Hf3P2S3 [P-62m] by PBEsol (remark: doubtful: the cell is unstable against strain in DFT) → elastic constant C11 251.6 GPa, elastic constant C12 110.8 GPa, elastic constant C13 40.04 GPa, elastic constant C33 156.7 GPa, elastic constant C44 -117.4 GPa
cubic rubidium hexaiodostannate by PBEsol (remark: doubtful: the run may have ended in a false, metastable or unconverged electronic or spin state) → elastic constant C11 12.52 GPa, elastic constant C12 12.42 GPa
Au3AgIn [P3m1] by PET-OMAD-S (machine-learned potential) → elastic constant C11 121.9 GPa, elastic constant C12 120.5 GPa, elastic constant C13 85.95 GPa, elastic constant C33 159.9 GPa, elastic constant C44 10.52 GPa
Ta2MoCo [Fm-3m] by PBE → elastic constant C11 342.5 GPa, elastic constant C12 155.8 GPa, elastic constant C44 91.97 GPa, Poisson's ratio (Hill average) 0.314, longitudinal speed of sound in a polycrystal 4.999 km/s, transverse speed of sound in a polycrystal 2.603 km/s
NaBaGa3P4 [P-43m] by PET-MAD-S 1.6 (machine-learned potential) → elastic constant C11 63.07 GPa, elastic constant C12 37.93 GPa, elastic constant C44 -30.06 GPa, highest zone-centre vibration of the computed cell 436.9 cm⁻¹
RuFe2Ni [P4/mmm] by PBEsol (remark: doubtful: the cell is unstable against strain in DFT) → elastic constant C11 237.7 GPa, elastic constant C12 256.9 GPa, elastic constant C13 161.9 GPa, elastic constant C33 331.6 GPa, elastic constant C44 130.4 GPa
HfTiSi2C4 [P3m1] by PBE (remark: doubtful: the cell is unstable against strain in DFT) → elastic constant C11 300.1 GPa, elastic constant C12 105.7 GPa, elastic constant C13 92.32 GPa, elastic constant C33 352.9 GPa, elastic constant C44 -32.09 GPa
NiPdGe [P-62m] by SevenNet-0 (machine-learned potential) → elastic constant C11 170.7 GPa, elastic constant C12 171.8 GPa, elastic constant C13 122.7 GPa, elastic constant C33 162.8 GPa, elastic constant C44 24.16 GPa, highest zone-centre vibration of the computed cell 209.8 cm⁻¹
AgCuAl3 [P3m1] by EAM (force field) → elastic constant C11 54.68 GPa, elastic constant C12 94.16 GPa, elastic constant C13 60.43 GPa, elastic constant C33 121.5 GPa, elastic constant C44 5.30 GPa
Cd2AsBr [P3m1] by MACE-MPA-0 (machine-learned potential) → elastic constant C11 51.43 GPa, elastic constant C12 38.08 GPa, elastic constant C13 30.77 GPa, elastic constant C33 79.14 GPa, elastic constant C44 2.31 GPa
S [Pm-3m] by MACE-MPA-0 (machine-learned potential) → elastic constant C11 78.07 GPa, elastic constant C12 108.0 GPa, elastic constant C44 19.98 GPa
TiVO4 [I-4m2] by PBE (remark: doubtful: the cell is unstable against strain in DFT) → elastic constant C11 215.6 GPa, elastic constant C12 270.0 GPa, elastic constant C13 137.2 GPa, elastic constant C33 166.1 GPa, elastic constant C44 47.32 GPa